DFT results

We ran r²SCAN ΔSCF on r²SCAN+rVV10 geometries on a surface O atom (bonded to Hf, and to Hf of the adsorbate; level with the adsorbate-free surface's top heavy atom) beside the adsorbed product of the step O-H* + (O)2Hf(C5H5)(NMe2)* → (O)3Hf(C5H5)* + HNMe2 (earlier: HfCp(NMe2)3 binds at O-H and loses NMe2 as HNMe2, then the grafted group loses NMe2 as HNMe2 to another O-H) on hydroxylated (-111) surface of monoclinic HfO2 with 2.3 terminal and 2.3 bridging OH groups per nm² (coverage 0.76 per nm²) (remark: its lab check passed, but had no case like this; the product may have lower forms) and found that its BE(O 1s) relative to E_vac of the surface prior to adsorption (single-line experimental calibration) is 534.78 eV, its O 1s binding energy shift relative to the substrate peak is -0.42 eV, its initial-state contribution to the O 1s core-level shift relative to the substrate peak is -0.48 eV and its O 1s core-level shift from the substrate line (final-state part only) is 0.06 eV.
When a surface O atom (bonded to Al, and to Mo of the adsorbate; 0.5 Å above the adsorbate-free surface's top heavy atom) beside the adsorbed product of the step O-MoCl4* + H2O → O-MoCl3(OH)* + HCl (earlier: MoCl5 binds at O-H and loses Cl as HCl) on (0001)-oriented α-Al2O3 with its surface hydroxylated to 15.3 bridging OH per nm² (coverage 0.73 per nm²) is calculated with r²SCAN ΔSCF on r²SCAN+rVV10 geometries (remark: its lab check passed, but had no case like this; the product may have lower forms), the BE(O 1s) relative to E_vac of the surface prior to adsorption (single-line experimental calibration) is 535.85 eV, the O 1s binding energy shift relative to the substrate peak is 1.61 eV, the initial-state contribution to the O 1s core-level shift relative to the substrate peak is 2.54 eV and the O 1s core-level shift from the substrate line (final-state part only) is -0.93 eV.
When a surface O atom (bonded to H and Si, and to Zr of the adsorbate; level with the adsorbate-free surface's top heavy atom) beside the adsorbed product of the step Zr-O-H* + HfCl4 → Zr-O-HfCl3* + HCl (earlier: ZrCl4 binds at O-H and loses Cl as HCl, then H2O replaces the grafted group's Cl with OH, releasing HCl (three times)) on (101)-oriented α-cristobalite SiO2 with a single-silanol surface concentration of 4.9 × 10¹⁴ cm⁻² (coverage 0.61 per nm²) is calculated with r²SCAN ΔSCF on r²SCAN+rVV10 geometries (remark: its lab check passed, but had no case like this; the product may have lower forms), the BE(O 1s) relative to E_vac of the surface prior to adsorption (single-line experimental calibration) is 539.75 eV, the O 1s binding energy shift relative to the substrate peak is 1.78 eV, the initial-state contribution to the O 1s core-level shift relative to the substrate peak is 1.64 eV and the O 1s core-level shift from the substrate line (final-state part only) is 0.14 eV.
When an O atom (bonded to C, and to 2 Mo of the surface; one of 2 alike) of intact adsorbed CoCp(CO)2 on clean Mo(110) surface (coverage 0.89 per nm²) is calculated with RPBE ΔSCF on r²SCAN+rVV10 geometries (remark: its lab check passed, but had no case like this), the oxygen 1s electron binding energy below the Fermi level after calibration against a single experimental peak is 531.28 eV.
We ran HSE06 ΔSCF on r²SCAN+rVV10 geometries on a surface O atom (bonded to 2 Ga, and to B of the adsorbate; 0.4 Å below the adsorbate-free surface's top heavy atom) beside intact adsorbed BCl3 on clean a-InGaZnO4 slab (coverage 0.86 per nm²) (remark: its lab check passed, but had no case like this; one small patch, and a learned potential made the glass; partly dissociated, with a bond stretched by over 18%; at best metastable, as a reacted form is lower) and found that its BE(O 1s) relative to E_vac of the surface prior to adsorption (single-line experimental calibration) is 537.88 eV and its O 1s binding energy shift relative to the substrate peak is 1.83 eV.